At the HSE06-D3(BJ)//r2SCAN+rVV10 with a ωB97M-V cluster correction level, the etch step (*O)SiF3 + HF(g) + NH3(g) → *OH + NH3(g) + SiF4(g) (HF breaking the last Si-O back bond, with NH3 as the proton's relay; once the site has reacted with 2 HF) on a-SiO₂ with a free-OH surface coverage of 1.4 groups/nm² (Si site with initial Si-F bond lengths of 1.56, 1.57 and 1.58 Å and Si-O of 1.59 Å, cleavage of the 1.59 Å bond, 1.45 nm² surface cell) (remark: r2SCAN+rVV10 missed its lab check on barriers; a barrierless path may exist; a higher saddle may lie on the way; one patch of a glass that a learned potential made; one site of one small amorphous model; the saddle covers only a later part of the step; the saddle covers only part of the step; the surface is metastable, as it has a lower form) shows a reverse barrier height measured from the adsorbed product state of 0.12 eV.